DFT results

| formula | space group | system | theory | remark | result |
|---|---|---|---|---|---|
| InGaZnO₄ (amorphous) | - | Ga atom (bonded to 5 O; 3.26 Å from the defect) at interstitial H (charge -1; as H on metal; nearest metals Ga at 1.6 Å, Zn at 2.0 Å, Ga at 2.8 Å, In at 3.0 Å and Ga at 3.3 Å) | r2SCAN meta-GGA | not checked against measurements; a learned potential made the glass; usually not the lowest form at this charge; includes a lasting rearrangement of the glass; without the cell's charged background, about 0.2 eV higher per unit of positive charge; with the core hole its sign may differ | Ga 1s binding energy shift in the initial-state approximation, relative to the Ga mean in the pristine film 0.15 eV; initial-state Ga 1s core-level shift (CLS) from the same atom's binding energy in the pristine structure 0.04 eV |
| Ru | P63/mmc | Mo on Ru's site at the basal ⟨a⟩ edge dislocation, Burgers vector 1/3⟨11-20⟩, line along ⟨1-100⟩, glide plane (0001), one defect per 9.3 Å of line | GGA-PBEsol | - | shortest bond length of Mo at the dislocation core 2.53 Å; Löwdin Q(Mo), core site 0.22 e; separation between the most favourable binding site and the centre of the dislocation core 1.8 Å; excess Voronoi volume of its most stable site in the clean dislocation core 8.9 % |
| aminated monoclinic HfO2(001), with 3.8 bridging NH2 and 3.8 bridging OH per nm² | - | reaction N-H* + SiMe3(NMe2) → N-SiMe3* + HNMe2 (first ligand exchange), lateral cell area of 1.06 nm² | r2SCAN+rVV10 | - | transition-state interatomic distance of the H–N bond made in the reaction 1.04 Å; transition-state interatomic distance of the Si–N bond made in the reaction 2.52 Å; d(N–H) at the TS (bond cleaved) 1.87 Å; d(Si–N) at the TS (bond cleaved) 1.90 Å; lower bound on the TS imaginary frequency 130 cm^-1 |
| amorphous GaZnO_x (Ga/Zn = 1/5) | - | Zn atom (bonded to 4 O; 3.67 Å from the defect) at an O vacancy holding one H (charge +1; as H on metal; the missing O was bonded to 4 Zn; nearest metals Zn at 1.7 Å, Zn at 2.1 Å, Zn at 2.8 Å, Zn at 3.2 Å and Zn at 3.6 Å) | LAK on r2SCAN geometries | such values missed their lab check; a learned potential made the glass; includes a lasting rearrangement of the glass | ⁶⁷Zn NMR quadrupolar coupling parameter C_Q -12.7 MHz |
| pristine α-Al₂O₃(0001) | - | Cl atom (bonded to Mo, and to Al of the surface; one of 2 alike) of intact adsorbed MoOCl4, areal coverage of 0.73 per square nanometer | r2SCAN+rVV10 | partly dissociated, with a bond stretched by over 18%; a bond of the surface opens | bond distance R(Cl–Mo) 2.85 Å; Cl(adsorbate)-Al(surface) bond distance 2.19 Å; vertical position with respect to the top non-H surface atom prior to adsorption 2.9 Å |
| HMe-amd adsorbed on Rh(111) | - | HMe-amd: N,N'-dimethylacetamidine | optB88-vdW//rev-vdW-DF2 | the same calculation in rev-vdW-DF2 missed its lab check | binding energy to the surface (negative if bound) -2.04 eV; formation energy relative to CH₄(g), NH₃(g) and H₂(g) 2.45 eV |
| isolated slab with 8 metal-atom layers built from bulk non-polar Pbcn Hf₀.₅Zr₀.₅O₂ in the (010) orientation | - | orientation given in the axes of a 4.9 × 5.7 × 5.2 Å cell, Hf planes alternating with Zr planes, both faces clean | r2SCAN+rVV10 | not checked against measurements | mean cation–O bond length for 2-coordinate O on the higher-vacuum-level side 2.02 Å; average Bader charge of 2-fold cation-coordinated oxygen at the higher-vacuum-level surface -1.28 e; mean cation–O bond length for 3-coordinate O on the higher-vacuum-level side 2.09 Å; average Bader charge of 3-fold cation-coordinated oxygen at the higher-vacuum-level surface -1.32 e |
| a shorted capacitor of monoclinic (P21/c) HfO2 (001) between W(110) electrodes | - | 8 cation planes thick, clamped to the polar phase's lattice, twofold axis a along the polar phase's long axis, bcc W strained to fit the film, abrupt single-domain model, planes counted from an interface, mean of both sides | r2SCAN+rVV10 | not checked against measurements | Fermi-level density of states of cation layer 1 0.12 per eV per cation; Fermi-level density of states of cation layer 2 0.00445 per eV per cation; Fermi-level density of states of cation layer 3 0.00028 per eV per cation; Fermi-level density of states of cation layer 4 1.8e-05 per eV per cation |